Compound & Symmetry & Theory & Formation enthalpy [eV/atom] \\
\hline
CaSiB & P6$_{3}$/mmc & DFT-r2SCAN & -0.4 \\
Co$_{2}$AlSi & Fm$\bar{3}$m & DFT-r2SCAN & -0.5 \\